Simulation summary

Crystal  Symmetry  Method  Volume [Å³ per atom]
Hf2As3  P4/nmm, no. 129  r2SCAN+rVV10  20